compound; system; functional; result
otherwise H-covered 4H-SiC(0001) with bilayer steps; "reaction SiCl2(g) → SiCl2* (addition to dangling bonds; one Si atom bonds to the bare site) at a bare C atom at a step's edge, a neighbouring C bears H, 2.62 nm² cell"; r²SCAN+rVV10; length of the newly formed Si-C bond in the product 1.90 Å
mono-H-terminated Si(100)-(2×1) (one H bonded to each dimer atom); etch step (*Si)2(*SiH)SiH + CF2(g) → (*Si)2SiH-CF2-*SiH (CF2 inserting into the Si-Si dimer bond), 1.18 nm² surface cell; r²SCAN+rVV10; "length of the new Si-C bond in the product (shorter of two) 1.94 Å; length of the new Si-C bond in the product (longer of two) 1.94 Å"